Computed values

- SnAlSe (P4/nmm): HSE06 density of states within about 0.2 eV of the Fermi level 0.291 states/eV per atom
- Li3MoO3F3 (R3): TASK calculated band gap 4.98 eV
- YScGe2O7 (C2): r2SCAN+rVV10 volume 13.0 Å³ per atom
- Zn2Cd2STe3 (C2): rMS-RPBEl formation energy -0.46 eV per atom